DFT results

Q: What does BLYP give for ferrite (Fe)?
A: The DOS within ~0.2 eV of E_F is 1.034 states/eV per atom, the average band velocity magnitude at E_F is 3.661 10⁵ m/s, the spin polarization P close to the Fermi level is 18.67 % and the maximum local spin moment is 2.399 μB.
When it is measured, the ordered moment is 2.2 μB (for Fe, polarized neutron diffraction).

Q: What does DFT (r2SCAN) give for WV2RuO10 in Pmn21, orthorhombic (+1% (001) biaxial strain)?
A: The unit-cell parameter a is 5.523 Å, the length of lattice vector b is 11.76 Å, the unit-cell parameter c is 6.704 Å, the ρ_calc is 4.169 g cm⁻³, the average nearest-neighbor distance ⟨d_NN⟩ is 1.755 Å and the shortest Ru–neighbor distance in the first coordination shell is 1.760 Å.

Task: estimate the PET-MAD-S 1.6 (machine-learned potential) result for InB2N2Sb in Cm (at 9 GPa) (remark: doubtful: it relaxed to a cell whose proportions differ from the given one's by over 8%).
Answer: volume 14 A^3/atom

Task: estimate the DFT (LDA) result for In2GaAlO6 in P-6m2 (at 8 GPa).
Answer: volumetric strain -3.508 %

Q: What does DFT (LDA) give for ZnMgCl4 in P-4m2, tetragonal?
A: The shear modulus (VRH average) is 7.00 GPa, the Hill-averaged Young's modulus is 19.63 GPa, the C11 is 63.99 GPa, the C12 is 16.64 GPa and the C13 is 30.10 GPa.

Task: estimate the DFT (LDA) result for AgCsO in I4/mmm, tetragonal (initialized in the I4/mmm phase).
Answer: E_form -0.9 eV atom⁻¹

Task: estimate the DFT (LDA) result for antiperovskite Li3OF.
Answer: volume 9 A^3/atom

Q: What does PBE+D3(BJ) give for Janus SnSSe in P3m1 (+0.5% biaxial strain in the (0001) plane)?
A: The unit-cell parameter a is 3.772 Å, the unit-cell parameter c is 5.879 Å, the ρ_calc is 5.265 g cm⁻³, the average nearest-neighbor distance ⟨d_NN⟩ is 2.649 Å, the shortest Sn–neighbor distance in the first coordination shell is 2.620 Å and the first-shell Sn bond distance (max.) is 2.705 Å.